Calculated properties

When CaHf2N4Y (P2/m, no. 10) is calculated with DFT-r2SCAN, the width of the clear window above the lowest plasmon is 0.95 eV, the width of the hyperbolic range of photon energy is 0.00 eV, the chroma C* is 30, the lightness L* is 32, the redness a* is 2 and the yellowness b* is -30. We ran DFT-r2SCAN on BiS6Ta3 (P63/mcm, no. 193) (temperature: 300) and found that its lattice thermal conductivity in its best direction at 300 K by the Boltzmann equation in r2SCAN is 12.07 W/(m K), its mean lattice thermal conductivity with one isotope of each element at 300 K by the Boltzmann equation in r2SCAN is 9.13 W/(m K), its share of the heat-carrying phonons' scattering that is by four-phonon collisions at 300 K by the Boltzmann equation in r2SCAN is 9.4 %, its free path beyond which half of the heat is carried at 300 K by the Boltzmann equation in r2SCAN is 61.1 nm, its lattice thermal conductivity along a at 300 K by the Boltzmann equation in r2SCAN is 12.07 W/(m K) and its lattice thermal conductivity along b at 300 K by the Boltzmann equation in r2SCAN is 12.07 W/(m K). When As2CdMg2 (Fdd2, no. 43) (carriers: both) is calculated with DFT-HSE06, the least vertical distance from the electrons' band to the next, near its edge, in HSE06, up to 5 eV is 0.11 eV, the hole mass in HSE06, in the lightest direction is 0.37 mₑ, the hole mass in HSE06, in the heaviest direction is 0.76 mₑ, the assured density-of-states mass of the holes in HSE06 is 0.58 mₑ, the complexity factor of the holes in HSE06 is 1.1 and the assured complexity factor of the holes in HSE06 is 1.1. We ran DD-r2SCANH on Al2C7N2Si7 (Cmc21, no. 36) and found that its theoretical band gap is 3.78 eV. We ran Boltzmann equation in the hybrid HSE06, with Li's mass set to 1 on AlLiO8Sn3 (P63mc, no. 186) (temperature: 300, mass of: Li, mass: 1.0) and found that its share of the lattice thermal conductivity that is tunnelling between modes at 300 K by the Boltzmann equation in HSE06, with one element's mass changed is 2.02 %, its share of the heat-carrying phonons' scattering that is by four-phonon collisions at 300 K by the Boltzmann equation in HSE06, with one element's mass changed is 2.3 %, its free path beyond which half of the heat is carried at 300 K by the Boltzmann equation in HSE06, with one element's mass changed is 111.3 nm, its lattice thermal conductivity along a at 300 K by the Boltzmann equation in HSE06, with one element's mass changed is 16.26 W/(m K), its lattice thermal conductivity along b at 300 K by the Boltzmann equation in HSE06, with one element's mass changed is 16.26 W/(m K) and its lattice thermal conductivity along c at 300 K by the Boltzmann equation in HSE06, with one element's mass changed is 13.18 W/(m K). We ran r2SCAN+rVV10 on K4CaI6 (R-3c) and found that its net magnetic moment is 0.00 μB/atom. We ran DFT-r2SCAN on Cs2N4NdRe (Pmn21, no. 31) and found that its volume is 22.4 Å³/atom. When As2CaO6 (P-31m, no. 162) is calculated with DFT-HSE06, the theoretical band gap is 5.71 eV. When GeNiO3 (P21/c, no. 14) is calculated with r2SCAN+U, the density is 5.35 g/cm³ and the energy above competing phases is 39 meV/atom. When cubic AlLaO3 (Pm-3m, no. 221) is calculated with DFT-HSE06, the theoretical band gap is 4.88 eV. As measured, AlLaO3 (perovskite, R-3c) has a band gap of 5.6 eV. When Li2RuSi3 (P63/mmc, no. 194) is calculated with DFT-r2SCAN, the volume is 14.2 Å³/atom. When Ca2NNa2 (P-3m1, no. 164) is calculated with DFT-r2SCAN, the phonon-limited resistivity at 300 K along the best direction is 4.04 μΩ cm.